First-principles data

| Crystal | Symmetry | System | Functional | Remark | Threshold displacement energy (for any lasting damage) [eV] | Threshold displacement energy (for a Frenkel pair, not necessarily of the struck atom) [eV] |
|---|---|---|---|---|---|---|
| ordered In0.5Ga0.5As | - | In knock-on, ZB with CuAu ordering, 4 As nearest neighbours, 144-atom cell, 0 K, PKA direction ~3° off [-1-1-1], 67° off the nearest-neighbour bond, straight-line miss distance 2.1 Å at the As atom 4.3 Å ahead | r2SCAN molecular dynamics | not checked against measurements; may be off, as a trajectory didn't conserve energy well | 8.69 | 8.69 |
| cubic magnesium oxide | Fm-3m | O knock-on, [0.63 1 -0.58] recoil in a 184-atom cell at 0 K, 6-fold Mg coordination, launched 40° from the vector to a bonded neighbour, initial line of flight passing 0.9 Å from the Mg atom 3.5 Å ahead | r2SCAN molecular dynamics | this method missed its lab check in oxides | 77.5 | 77.5 |
| cubic aluminum arsenide | F-43m | Al knock-on, [-1 -0.72 0.65] recoil in a 144-atom cell at 0 K, 4-fold As coordination, launched 11° from the vector to a bonded neighbour, initial line of flight passing 0.5 Å from the As atom 2.4 Å ahead | r2SCAN molecular dynamics | not checked against measurements | 21.6 | 21.6 |
| IGZO | - | O knock-on, layered, Ga/Zn ordering, b < a < c, PKA with 2 Ga and 2 Zn nearest neighbours, 182 atoms, 0 K, fired about 3° off the backward direction of one bond, 62° from the closest bond, 102° from [001], track passing 1.0 Å from the O atom 4.2 Å ahead | r2SCAN molecular dynamics | this method missed its lab check in oxides; may be off, as a trajectory didn't conserve energy well; may depend on the k-points and the cell's size | 15.0 | 15.0 |
| boron nitride | - | N knock-on, hexagonal BN structure, bonded to 3 B, 192-atom cell at 0 K, at r2SCAN+rVV10's lattice, kicked about 3° off [11-20], 33° from pointing at a bonded neighbour, on a line that passes 0.1 Å from the N atom 2.5 Å ahead | r2SCAN molecular dynamics | not checked against measurements | 31.1 | 31.1 |